crystal & case & theory & remark & result \\
\hline
a-InGaZnO4 (low density, 4.75 g/cc) & In atom (bonded to 5 O; 3.32 Å from the defect) at interstitial H (charge -1; as H on metal; nearest metals Zn at 1.7 Å, In at 2.2 Å, In at 2.2 Å, Ga at 2.9 Å and In at 3.3 Å) & LAK on r2SCAN geometries & such values missed their lab check, which had only other elements; a learned potential made the glass; usually not the lowest form at this charge; includes a lasting rearrangement of the glass & quadrupole coupling C_Q of ¹¹⁵In -171 MHz \\
amorphous 3:1:2 indium-gallium-zinc oxide & In atom (bonded to 6 O; 3.55 Å from the defect) at an O vacancy holding one H (charge -1; as H on metal; the missing O was bonded to 2 In, 1 Ga and 1 Zn; nearest metals Zn at 1.9 Å, Ga at 2.0 Å, In at 2.1 Å, In at 2.4 Å and Ga at 3.4 Å) & LAK on r2SCAN geometries & such values missed their lab check, which had only other elements; a learned potential made the glass; it may ionize in a larger cell; metals trap two of the electrons, and in HSE06 such forms are almost never as stable as charge +1 & quadrupole coupling C_Q of ¹¹⁵In 194 MHz \\
amorphous 2:1:1 indium-gallium-zinc oxide & In atom (bonded to 6 O; 3.22 Å from the defect) at interstitial H (charge +1; as a hydroxyl; nearest metals In at 2.7 Å, In at 2.7 Å, In at 2.8 Å, In at 3.2 Å and Ga at 3.4 Å) & HSE06 on r2SCAN geometries & such values missed their lab check, which had only other elements; a learned potential made the glass; the sign means little, as η is near 1 & quadrupole coupling C_Q of ¹¹⁵In -315 MHz \\
amorphous 5:1:6 indium-gallium-zinc oxide & In atom (bonded to 6 O at 2.08 to 2.29 Å), no defects, quench #3 & r²SCAN & such values missed their lab check, which had only other elements; a learned potential made the glass; the sign means little, as η is near 1 & quadrupole coupling C_Q of ¹¹⁵In 180 MHz; field-gradient asymmetry η 0.97 \\
amorphous 4:1:1 indium-gallium-zinc oxide & In atom (bonded to 6 O; 2.78 Å from the defect) at an O vacancy holding two H (charge +2; as one H on metal and a hydroxyl; the missing O was bonded to 4 In; nearest metals In at 2.1 Å, In at 2.2 Å, In at 2.3 Å, In at 2.7 Å and In at 3.6 Å) & r²SCAN & such values missed their lab check, which had only other elements; a learned potential made the glass; includes a lasting rearrangement of the glass & quadrupole coupling C_Q of ¹¹⁵In 114 MHz; field-gradient asymmetry η 0.31 \\
In2O3 in the amorphous state & In atom (bonded to 6 O; 3.97 Å from the defect) at an O vacancy holding two H (charge 0; as two H on metals; the missing O was bonded to 4 In; nearest metals In at 2.0 Å, In at 2.2 Å, In at 2.3 Å, In at 2.6 Å and In at 3.7 Å) & r²SCAN & such values missed their lab check, which had only other elements; a learned potential made the glass & quadrupole coupling C_Q of ¹¹⁵In -116 MHz; field-gradient asymmetry η 0.68 \\
amorphous In-Ga oxide (In:Ga = 3:1) & In atom (bonded to 6 O; 3.91 Å from the defect) at an O vacancy holding two H (charge +2; as one H on metal and a hydroxyl; the missing O was bonded to 1 In and 2 Ga; nearest metals Ga at 1.7 Å, Ga at 2.2 Å, In at 2.4 Å, In at 3.2 Å and Ga at 3.4 Å) & HSE06 on r2SCAN geometries & such values missed their lab check, which had only other elements; a learned potential made the glass; includes a lasting rearrangement of the glass & quadrupole coupling C_Q of ¹¹⁵In -185 MHz \\
amorphous In-Ga-Zn oxide (In:Ga:Zn = 5:1:3) & In atom (bonded to 6 O; to 5 O without the defect; 2.67 Å from the defect) at interstitial H (charge -1; as a hydroxyl; nearest metals Zn at 2.4 Å, In at 2.6 Å, Zn at 2.6 Å, In at 2.7 Å and Zn at 2.9 Å) & HSE06 on r2SCAN geometries & such values missed their lab check, which had only other elements; a learned potential made the glass; it may ionize in a larger cell; metals trap two of the electrons, and in HSE06 such forms are almost never as stable as charge +1; includes a lasting rearrangement of the glass; the sign means little, as η is near 1 & quadrupole coupling C_Q of ¹¹⁵In -224 MHz \\
a-In-Zn-O (cation ratio In:Zn = 5:1) & In atom (bonded to 5 O; 2.66 Å from the defect) at interstitial H (charge -1; as a hydroxyl; nearest metals In at 2.4 Å, In at 2.7 Å, In at 2.7 Å, In at 2.7 Å and In at 2.8 Å) & LAK on r2SCAN geometries & such values missed their lab check, which had only other elements; a learned potential made the glass; it may ionize in a larger cell; metals trap two of the electrons, and in HSE06 such forms are almost never as stable as charge +1; the sign means little, as η is near 1 & quadrupole coupling C_Q of ¹¹⁵In -79 MHz \\